Y2NiRh4B4 (space group Fmmm), (100)-oriented surface by learned potential, on a structure that it relaxed and DFT didn't => machine-learning force field (MLFF) adsorption energy ΔE_ads of O at a geometry relaxed only with the MLFF -2.20 eV, E_ads of OH (MLIP energy and geometry, no DFT relaxation) -2.64 eV, MLIP adsorption energy of O relative to that of OH (MLIP-relaxed structure, no DFT relaxation) 0.44 eV
Bi2Sn2Te5 (space group P-3m1) by the study of doping limits (r2SCAN+rVV10, against HSE06's band edges) => CBM energy minus n-type Fermi-level pinning energy 0.40 eV, p-type dopability limit above the valence band edge -0.07 eV
Bi2MgMnO6 (space group R3) by r2SCAN+U => density 8.24 g/cm3, energy above the convex hull of competing phases 11 meV per atom
Mg3Se2S (space group Cc) by HSE06 hybrid DFT => net magnetization 0.0 Bohr magnetons per atom